Simulation summary

formula & system & method & remark & result \\
\hline
gas-phase dissociation Me2S → CH3SCH2 + H & parent molecule: dimethyl sulfide & B2GP-PLYP-D3(BJ)//ωB97X-D3(BJ) & not checked against measurements & bond cleavage energy at 0 K 3.88 eV \\
CH$_3$_ad on the Al$_3$Sc(111) facet terminated by both Al and Sc in the presence of 16.4 preadsorbed aluminum atoms per nm² & lateral cell area: 1.16 nm² & rev-vdW-DF2 & the surface itself rearranges & total net Bader charge summed over the adsorbate atoms -0.70 e; adsorption-induced work function change 0.05 eV; highest harmonic wavenumber of the adsorbate 3015 cm⁻¹ \\